Simulation summary

Formula	System	Method	Remark	Result
a-In–Ga–Zn–O with cation ratio In:Ga:Zn = 3:2:1	O atom (neighbours Ga at 1.85 Å (which has 4 O), Zn at 1.94 Å (4 O), In at 2.24 Å (5 O); 2.51 Å from the defect) at an O vacancy with one H 2.8 Å away (charge -1; as H on metal; the missing O was bonded to 4 In; the metals nearest to the vacant site are In at 1.7 Å, In at 2.0 Å, In at 2.2 Å, In at 2.4 Å and Ga at 3.4 Å)	HSE06 on r2SCAN geometries	such values missed their lab check; a learned potential made the glass; it may ionize in a larger cell; metals trap two of the electrons, and in HSE06 such forms are almost never as stable as charge +1	¹⁷O quadrupolar coupling constant C_Q 5.96 MHz; quadrupole asymmetry parameter η 0.56
amorphous In-Ga mixed oxide with a molar In-to-Ga ratio of 1:2	O atom (bonded to 1 In and 2 Ga; 2.77 Å from the defect) at an O vacancy holding one H (charge +1; as H on metal; the missing O was bonded to 1 In and 2 Ga; nearest metals Ga at 1.7 Å, In at 2.2 Å, Ga at 2.4 Å, In at 3.2 Å and Ga at 3.6 Å)	r2SCAN meta-GGA	such values missed their lab check; a learned potential made the glass	¹⁷O quadrupolar coupling constant C_Q 5.38 MHz; quadrupole asymmetry parameter η 0.18
amorphous Ga-Zn mixed oxide with a molar Ga-to-Zn ratio of 1:5	O atom (bonded to 2 Ga and 2 Zn at 1.84 to 2.48 Å), non-defective cell, melt-quench realization 3	r2SCAN with semicore states	such values missed their lab check; a learned potential made the glass; the sign means little, as η is near 1	¹⁷O quadrupolar coupling constant C_Q 4.01 MHz
amorphous Ga-Zn mixed oxide with a molar Ga-to-Zn ratio of 1:1	O atom (bonded to 2 Ga and 1 Zn; 3.59 Å from the defect) at interstitial H (charge -1; as a hydroxyl; nearest metals Zn at 2.4 Å, Ga at 2.5 Å, Ga at 2.6 Å, Zn at 2.7 Å and Ga at 3.0 Å)	LAK on r2SCAN geometries	such values missed their lab check; a learned potential made the glass; metals trap two of the electrons; includes a lasting rearrangement of the glass	¹⁷O quadrupolar coupling constant C_Q 4.79 MHz
a-In–Ga–Zn–O with cation ratio In:Ga:Zn = 1:4:1	O atom (bonded to 2 In and 1 Ga; 2.60 Å from the defect) at interstitial H (charge -1; as a hydroxyl; nearest metals Ga at 2.4 Å, Ga at 2.5 Å, In at 2.5 Å, Ga at 3.3 Å and Ga at 3.5 Å)	HSE06 on r2SCAN geometries	such values missed their lab check; a learned potential made the glass; the structure isn't a minimum in HSE06; metals trap two of the electrons, and in HSE06 such forms are almost never as stable as charge +1; includes a lasting rearrangement of the glass	¹⁷O quadrupolar coupling constant C_Q 5.68 MHz
amorphous In-Ga mixed oxide with a molar In-to-Ga ratio of 1:1	O atom (bonded to 1 In and 2 Ga; 2.52 Å from the defect) at an O vacancy holding one H (charge +1; as H on metal; the missing O was bonded to 1 In and 2 Ga; nearest metals Ga at 1.6 Å, In at 2.2 Å, Ga at 2.8 Å, In at 3.4 Å and Ga at 3.6 Å)	r2SCAN meta-GGA	such values missed their lab check; a learned potential made the glass; includes a lasting rearrangement of the glass	¹⁷O quadrupolar coupling constant C_Q 6.26 MHz; quadrupole asymmetry parameter η 0.24
amorphous In-Ga-Zn oxide (In:Ga:Zn = 4:1:1)	O atom (bonded to 1 In, 1 Ga and 1 Zn; 2.60 Å from the defect) at interstitial H (charge -1; as H on metal; nearest metals In at 1.8 Å, Zn at 2.0 Å, In at 2.6 Å, Ga at 3.0 Å and Ga at 3.2 Å)	LAK on r2SCAN geometries	such values missed their lab check; a learned potential made the glass; usually not the lowest form at this charge	¹⁷O quadrupolar coupling constant C_Q 5.49 MHz
am-Ga$_{2}$O$_{3}$	O atom (bonded to 3 Ga at 1.89 to 1.97 Å), non-defective cell, melt-quench realization 7	r2SCAN with semicore states	such values missed their lab check; a learned potential made the glass	¹⁷O quadrupolar coupling constant C_Q -5.94 MHz
amorphous In-Zn oxide (In:Zn = 1:1)	O atom (bonded to 4 In; 3.37 Å from the defect) at an O vacancy holding one H (charge +1; as H on metal; the missing O was bonded to 2 In and 2 Zn; nearest metals Zn at 1.9 Å, In at 2.1 Å, Zn at 2.6 Å, In at 3.0 Å and In at 3.6 Å)	r2SCAN meta-GGA	such values missed their lab check; a learned potential made the glass	¹⁷O quadrupolar coupling constant C_Q -2.51 MHz; quadrupole asymmetry parameter η 0.56
a-In–Ga–Zn–O with cation ratio In:Ga:Zn = 2:1:2	O atom (bonded to 3 In and 1 Zn at 2.10 to 2.24 Å), non-defective cell, melt-quench realization 6	r2SCAN with semicore states	such values missed their lab check; a learned potential made the glass	¹⁷O quadrupolar coupling constant C_Q 2.18 MHz
amorphous In-Zn mixed oxide with a molar In-to-Zn ratio of 2:1	O atom (bonded to 4 In; 3.71 Å from the defect) at interstitial H (charge +1; as a hydroxyl; nearest metals In at 2.7 Å, In at 2.8 Å, Zn at 2.8 Å, In at 2.9 Å and In at 3.1 Å)	r2SCAN meta-GGA	such values missed their lab check; a learned potential made the glass; the sign means little, as η is near 1	¹⁷O quadrupolar coupling constant C_Q 1.76 MHz; quadrupole asymmetry parameter η 1
amorphous InGaZnO4 of low density (5.24 g/cm³)	O atom (bonded to 2 Ga and 1 Zn; 2.50 Å from the defect) at an O vacancy with one H 3.1 Å away (charge -1; as H on metal; the missing O was bonded to 1 In, 2 Ga and 1 Zn; the metals nearest to the vacant site are Zn at 1.6 Å, In at 2.0 Å, Ga at 2.3 Å, In at 3.2 Å and Ga at 3.4 Å)	LAK on r2SCAN geometries	such values missed their lab check; a learned potential made the glass; it may ionize in a larger cell; metals trap two of the electrons, and in HSE06 such forms are almost never as stable as charge +1	¹⁷O quadrupolar coupling constant C_Q 5.57 MHz
amorphous Ga-Zn mixed oxide with a molar Ga-to-Zn ratio of 5:1	O atom (bonded to 3 Ga and 1 Zn; 3.34 Å from the defect) at an O vacancy holding two H (charge 0; as two H on metals; the missing O was bonded to 3 Ga; nearest metals Ga at 1.7 Å, Ga at 1.9 Å, Ga at 2.1 Å, Zn at 2.9 Å and Ga at 3.0 Å)	LAK on r2SCAN geometries	such values missed their lab check; a learned potential made the glass	¹⁷O quadrupolar coupling constant C_Q 2.79 MHz
amorphous Ga-Zn mixed oxide with a molar Ga-to-Zn ratio of 1:2	O atom (bonded to 1 Ga and 3 Zn; 3.24 Å from the defect) at interstitial H (charge -1; as a hydroxyl; nearest metals Ga at 2.3 Å, Zn at 2.4 Å, Ga at 2.6 Å, Ga at 2.7 Å and Zn at 2.8 Å)	LAK on r2SCAN geometries	such values missed their lab check; a learned potential made the glass; it may ionize in a larger cell; metals trap two of the electrons, and in HSE06 such forms are almost never as stable as charge +1	¹⁷O quadrupolar coupling constant C_Q 2.68 MHz
a-In–Ga–Zn–O with cation ratio In:Ga:Zn = 2:3:1	O atom (bonded to 2 In and 1 Zn; to 3 In without the defect; 1.66 Å from the defect) at interstitial H (charge -1; as a hydroxyl; nearest metals Zn at 2.2 Å, In at 2.4 Å, In at 2.6 Å, In at 2.8 Å and Ga at 3.3 Å)	r2SCAN meta-GGA	such values missed their lab check; a learned potential made the glass; metals trap two of the electrons, and in HSE06 such forms are almost never as stable as charge +1	¹⁷O quadrupolar coupling constant C_Q 4.37 MHz; quadrupole asymmetry parameter η 0.47
amorphous Ga-Zn mixed oxide with a molar Ga-to-Zn ratio of 2:1	O atom (bonded to 2 Ga and 2 Zn; 2.21 Å from the defect) at an O vacancy (charge +2; the missing O was bonded to 2 Ga and 2 Zn; nearest metals Ga at 2.1 Å, Ga at 2.3 Å, Zn at 2.4 Å, Zn at 2.7 Å and Ga at 3.6 Å)	r2SCAN meta-GGA	such values missed their lab check; a learned potential made the glass	¹⁷O quadrupolar coupling constant C_Q -3.63 MHz; quadrupole asymmetry parameter η 0.73
amorphous In-Ga-Zn oxide (In:Ga:Zn = 4:2:3)	O atom (bonded to 1 In and 3 Zn; 3.09 Å from the defect) at interstitial H (charge -1; as H on metal; nearest metals Zn at 1.6 Å, In at 2.0 Å, Zn at 2.7 Å, Zn at 2.8 Å and Zn at 3.1 Å)	HSE06 on r2SCAN geometries	such values missed their lab check; a learned potential made the glass; usually not the lowest form at this charge; includes a lasting rearrangement of the glass	¹⁷O quadrupolar coupling constant C_Q 2.99 MHz
amorphous In-Ga-Zn oxide (In:Ga:Zn = 3:1:1)	O atom (bonded to 2 In and 2 Ga at 1.94 to 2.24 Å), defect-free, quenched sample 7	r2SCAN with semicore states	such values missed their lab check; a learned potential made the glass	¹⁷O quadrupolar coupling constant C_Q 1.70 MHz
a-In–Ga–Zn–O with cation ratio In:Ga:Zn = 2:1:3	O atom (bonded to 1 In, 1 Ga and 2 Zn; 3.85 Å from the defect) at an O vacancy holding two H (charge +2; as one H on metal and a hydroxyl; the missing O was bonded to 4 In; nearest metals In at 2.2 Å, In at 2.2 Å, In at 2.5 Å, Zn at 3.0 Å and In at 3.1 Å)	HSE06 on r2SCAN geometries	such values missed their lab check; a learned potential made the glass; includes a lasting rearrangement of the glass	¹⁷O quadrupolar coupling constant C_Q -3.12 MHz
amorphous In-Ga mixed oxide with a molar In-to-Ga ratio of 2:1	O atom (bonded to 2 In and 1 Ga; to 3 In and 1 Ga without the defect; 3.46 Å from the defect) at an O vacancy holding one H (charge -1; as H on metal; the missing O was bonded to 2 In and 1 Ga; nearest metals Ga at 1.5 Å, In at 2.0 Å, In at 2.6 Å, In at 3.2 Å and Ga at 3.2 Å)	HSE06 on r2SCAN geometries	such values missed their lab check; a learned potential made the glass; it may ionize in a larger cell; metals trap two of the electrons, and in HSE06 such forms are almost never as stable as charge +1	¹⁷O quadrupolar coupling constant C_Q 3.97 MHz
amorphous In-Zn mixed oxide with a molar In-to-Zn ratio of 1:5	O atom (bonded to 4 Zn; 2.39 Å from the defect) at interstitial H (charge -1; as H on metal; nearest metals Zn at 1.7 Å, Zn at 1.8 Å, Zn at 2.2 Å, Zn at 2.7 Å and Zn at 2.7 Å)	r2SCAN meta-GGA	such values missed their lab check; a learned potential made the glass; usually not the lowest form at this charge	¹⁷O quadrupolar coupling constant C_Q -1.49 MHz; quadrupole asymmetry parameter η 0.84
amorphous In-Ga-Zn oxide (In:Ga:Zn = 1:3:2)	O atom (bonded to 1 In, 1 Ga and 1 Zn; 2.70 Å from the defect) at an O vacancy holding one H (charge +1; as H on metal; the missing O was bonded to 2 In, 1 Ga and 1 Zn; nearest metals In at 2.0 Å, Zn at 2.1 Å, In at 2.4 Å, Ga at 3.0 Å and Ga at 3.3 Å)	r2SCAN meta-GGA	such values missed their lab check; a learned potential made the glass	¹⁷O quadrupolar coupling constant C_Q 4.61 MHz; quadrupole asymmetry parameter η 0.39
amorphous In-Ga oxide (In:Ga = 1:5)	O atom (bonded to 3 Ga at 1.81 to 2.00 Å), defect-free, quenched sample 7	r2SCAN with semicore states	such values missed their lab check; a learned potential made the glass	¹⁷O quadrupolar coupling constant C_Q 5.07 MHz
amorphous In-Zn mixed oxide with a molar In-to-Zn ratio of 1:2	O atom (bonded to 2 In and 2 Zn; 2.92 Å from the defect) (the higher in coupling of 2 such) at an O vacancy (charge +2; the missing O was bonded to 2 In and 2 Zn; nearest metals Zn at 2.3 Å, Zn at 2.3 Å, In at 2.7 Å, In at 3.0 Å and Zn at 3.0 Å)	HSE06 on r2SCAN geometries	such values missed their lab check; a learned potential made the glass; the sign means little, as η is near 1	¹⁷O quadrupolar coupling constant C_Q 1.16 MHz
a-In–Ga–Zn–O with cation ratio In:Ga:Zn = 1:2:1	O atom (bonded to 2 Ga and 1 Zn at 1.81 to 1.95 Å), non-defective cell, melt-quench realization 6	r2SCAN with semicore states	such values missed their lab check; a learned potential made the glass	¹⁷O quadrupolar coupling constant C_Q 4.87 MHz
a-In–Ga–Zn–O with cation ratio In:Ga:Zn = 5:1:6	O atom (bonded to 2 In and 2 Zn; 2.57 Å from the defect) at interstitial H (charge +1; as a hydroxyl; nearest metals In at 2.6 Å, In at 2.6 Å, Zn at 2.7 Å, Zn at 2.7 Å and In at 3.0 Å)	r2SCAN meta-GGA	such values missed their lab check; a learned potential made the glass	¹⁷O quadrupolar coupling constant C_Q 4.24 MHz; quadrupole asymmetry parameter η 0.86
amorphous In-Ga mixed oxide with a molar In-to-Ga ratio of 3:1	O atom (bonded to 2 In and 1 Ga; 3.36 Å from the defect) at interstitial H (charge -1; as a hydroxyl; nearest metals Ga at 2.4 Å, In at 2.4 Å, In at 2.5 Å, In at 2.7 Å and In at 3.5 Å)	r2SCAN meta-GGA	such values missed their lab check; a learned potential made the glass; metals trap two of the electrons, and in HSE06 such forms are almost never as stable as charge +1; includes a lasting rearrangement of the glass	¹⁷O quadrupolar coupling constant C_Q 4.38 MHz; quadrupole asymmetry parameter η 0.41
a-In–Ga–Zn–O with cation ratio In:Ga:Zn = 2:1:1	O atom (bonded to 2 In and 1 Ga; 3.52 Å from the defect) at an O vacancy (charge +2; the missing O was bonded to 2 Ga and 1 Zn; nearest metals Ga at 1.8 Å, Zn at 1.9 Å, Ga at 2.7 Å, Ga at 2.7 Å and Ga at 3.4 Å)	LAK on r2SCAN geometries	such values missed their lab check; a learned potential made the glass	¹⁷O quadrupolar coupling constant C_Q -3.81 MHz
amorphous In-Zn mixed oxide with a molar In-to-Zn ratio of 5:1	O atom (bonded to 4 In; to 3 In without the defect; 3.18 Å from the defect) at an O vacancy (charge +2; the missing O was bonded to 3 In; nearest metals In at 1.9 Å, In at 2.1 Å, In at 3.0 Å, In at 3.6 Å and In at 3.7 Å)	HSE06 on r2SCAN geometries	such values missed their lab check; a learned potential made the glass; includes a lasting rearrangement of the glass	¹⁷O quadrupolar coupling constant C_Q 2.79 MHz